Simulation summary

According to HISS, an N vacancy near the interface of Si3N4 on the polar faces of GaN (0.8 Å into the GaN from interface 2, the N face, (000-1), of GaN against Si3N4, at a site bonded to 3 Ga + 1 Si) (remark: one site in one model; a metastable level in HSE06; the same calculation in HSE06 missed its lab check) has a transition level above valence band of GaN (+1/0) of 3.12 eV.